Simulation summary

## clean Ta(110), surface Ta atom (bonded to H and 10 Ta; level with the adsorbate-free surface's top heavy atom; one of 2 alike) beside the adsorbed product of the step SiHMe3 → SiMe3* + H*, coverage = 0.81/nm2
r2SCAN+rVV10 results
remark: the product may have lower forms
bond length Ta-H: 1.98 Å
shortest bond length Ta-Ta: 2.77 Å
longest bond length Ta-Ta: 3.29 Å